Formula, System, Functional, Remark, Result
one Li atom on free-standing monolayer 1H-MoS2 with a vacancy of one Mo and three of its S neighbours (cut from the upper face), where it lands from above, r2SCAN+rVV10, this method missed its lab check, z coordinate relative to the sheet's mid-plane 2.82 Å
"single Ta atom on free-standing ML 1H-MoS2 with an in-plane S divacancy, both vacancies in the top face at adjacent sites", at the top of the penetration barrier, r2SCAN+rVV10, -, z coordinate relative to the sheet's mid-plane 0.35 Å; net Bader charge of Ta 1.17 e; Hirshfeld spin moment of Ta 0.21 μB; total spin magnetic moment 1 μB; minimum Ta–S distance 2.40 Å; minimum Ta–Mo distance 2.48 Å
one copper atom on an unsupported 1H-phase WSe2 monolayer with one selenium vacancy on the upper side, adsorbed from below, r2SCAN+rVV10, this method missed its lab check, z coordinate relative to the sheet's mid-plane -2.79 Å
single Co atom on freestanding h-BN monolayer with a 21.8° tilt grain boundary of pentagon-heptagon (5-7) pairs containing N-N bonds, at the top of the penetration barrier, r2SCAN+rVV10, "the highest hop lies on one face, not in the crossing", z coordinate relative to the sheet's mid-plane 1.83 Å; net Bader charge of Co 0.42 e; Hirshfeld spin moment of Co 3.21 μB; total spin magnetic moment 3 μB; minimum Co–N distance 1.89 Å; ΔE_def(sheet) 2.10 eV
single Mn atom on suspended h-BN monolayer containing one Stone-Wales (5-7-7-5) defect, at the top of the penetration barrier, r2SCAN+rVV10, the atom heals the defect, z coordinate relative to the sheet's mid-plane 1.89 Å; net Bader charge of Mn 0.53 e; Hirshfeld spin moment of Mn 5.14 μB; total spin magnetic moment 5 μB; minimum Mn–N distance 2.15 Å; minimum Mn–B distance 2.23 Å
one Ir atom on free-standing monolayer 1H-MoS2 with a vacancy of one Mo and three of its S neighbours (cut from the upper face), where it lands from below, r2SCAN+rVV10, this method missed its lab check, z coordinate relative to the sheet's mid-plane -0.39 Å
one Na atom on free-standing monolayer 1H-MoS2 with one S vacancy in the upper face, where it lands from below, r2SCAN+rVV10, this method missed its lab check, z coordinate relative to the sheet's mid-plane -3.57 Å
one Li adatom on defective free-standing monolayer 1T-PtSe2 (one Pt vacancy), at the top of the penetration barrier, r2SCAN+rVV10, -, z coordinate relative to the sheet's mid-plane 0.02 Å; net Bader charge of Li 0.85 e; Hirshfeld spin moment of Li 0.01 μB; total spin magnetic moment 1 μB; minimum Li–Se distance 2.21 Å; minimum Li–Pt distance 2.35 Å
one Ir atom on free-standing monolayer InSe with one Se vacancy in the upper face, where it lands from below, r2SCAN+rVV10, this method missed its lab check, z coordinate relative to the sheet's mid-plane -2.71 Å
one Sb adatom on defective free-standing monolayer 1T-PtSe2 (one Pt vacancy), adsorbed from below, r2SCAN+rVV10, this method missed its lab check, z coordinate relative to the sheet's mid-plane -1.60 Å
single Pb atom on suspended h-BN monolayer containing one Stone-Wales (5-7-7-5) defect, adsorbed from below, r2SCAN+rVV10, this method missed its lab check; the atom heals the defect, z coordinate relative to the sheet's mid-plane -2.84 Å
single Rh atom on free-standing 1L 1H-MoS2 with one S vacancy in the upper face at ε = +4% (biaxial tension), at the top of the penetration barrier, r2SCAN+rVV10, -, z coordinate relative to the sheet's mid-plane -0.96 Å; net Bader charge of Rh -0.05 e; Hirshfeld spin moment of Rh 0.03 μB; total spin magnetic moment 1 μB; minimum Rh–S distance 2.21 Å; minimum Rh–Mo distance 2.32 Å
one Ru atom on a substrate-free 1T-TiS2 single layer with an isolated S vacancy in the upper atomic plane of S, at the top of the penetration barrier, r2SCAN+rVV10, -, z coordinate relative to the sheet's mid-plane -0.05 Å; net Bader charge of Ru 0.11 e; Hirshfeld spin moment of Ru 0.02 μB; total spin magnetic moment 1.95 μB; minimum Ru–S distance 2.30 Å; minimum Ru–Ti distance 2.43 Å
single Sn atom on freestanding monolayer 1H-MoTe2 with an O_Te substitutional defect in the upper face, "adsorption from the upper side, relaxed", r2SCAN+rVV10, this method missed its lab check, z coordinate relative to the sheet's mid-plane 3.01 Å
one hafnium atom on an unsupported 1H-phase MoSe2 monolayer with one selenium vacancy on the upper side, at the top of the penetration barrier, r2SCAN+rVV10, "the highest hop lies on one face, not in the crossing", z coordinate relative to the sheet's mid-plane -2.71 Å; net Bader charge of Hf 1.42 e; Hirshfeld spin moment of Hf 0.62 μB; total spin magnetic moment 2 μB; minimum Hf–Se distance 2.38 Å; minimum Hf–Mo distance 3.18 Å
"one Ir atom on suspended single-layer 1H-WSe2 with a vacancy cluster of one W plus three nearest-neighbour Se atoms, cut from the top face", at the top of the penetration barrier, r2SCAN+rVV10, -, z coordinate relative to the sheet's mid-plane -0.27 Å; net Bader charge of Ir -0.35 e; Hirshfeld spin moment of Ir 0.12 μB; total spin magnetic moment 1 μB; minimum Ir–Se distance 2.41 Å; minimum Ir–W distance 3.09 Å
one copper atom on an unsupported 1H-phase MoTe2 monolayer with one tellurium vacancy on the upper side, at the top of the penetration barrier, r2SCAN+rVV10, "the highest hop lies on one face, not in the crossing", z coordinate relative to the sheet's mid-plane -3.41 Å; net Bader charge of Cu 0.28 e; Hirshfeld spin moment of Cu 0.01 μB; total spin magnetic moment 1 μB; minimum Cu–Te distance 2.45 Å; ΔE_def(sheet) 0.23 eV
"single Bi atom on free-standing ML 1H-WS2 with an in-plane S divacancy, both vacancies in the top face at adjacent sites", "adsorption from the upper side, relaxed", r2SCAN+rVV10, this method missed its lab check, z coordinate relative to the sheet's mid-plane 2.20 Å
one Sn atom on free-standing monolayer 1H-MoS2 with O in place of one S of the upper face, where it lands from below, r2SCAN+rVV10, this method missed its lab check, z coordinate relative to the sheet's mid-plane -4.15 Å
one K adatom on defective free-standing monolayer 1T-PtSe2 (one Pt vacancy), adsorbed from below, r2SCAN+rVV10, this method missed its lab check, z coordinate relative to the sheet's mid-plane -2.73 Å
one Sn atom on a substrate-free 1T-ZrS2 single layer with an isolated S vacancy in the upper atomic plane of S, "adsorption from the upper side, relaxed", r2SCAN+rVV10, this method missed its lab check, z coordinate relative to the sheet's mid-plane 2.52 Å
one yttrium atom on an unsupported 1H-phase TaS2 monolayer with one sulfur vacancy on the upper side, adsorbed from below, rev-vdW-DF2, the same calculation in r2SCAN+rVV10 missed its lab check, z coordinate relative to the sheet's mid-plane -2.92 Å
single Ta atom on freestanding monolayer 1H-TaS2 with an O_S substitutional defect in the upper face, "adsorption from the upper side, relaxed", rev-vdW-DF2, the same calculation in r2SCAN+rVV10 missed its lab check, z coordinate relative to the sheet's mid-plane 2.06 Å
one He atom on free-standing monolayer 1T-HfS2 with one S vacancy in the upper face, in its physisorption well on the upper side, r2SCAN+rVV10, -, height above the sheet's mid-plane 2.93 Å; in-plane distance from the defect centre 0.01 Å; net Bader charge of helium -0.01 e; nearest-neighbor distance from guest He to sheet S 3.85 Å; nearest-neighbor distance from guest He to sheet Hf 3.93 Å; max. atomic displacement (sheet) 0.00 Å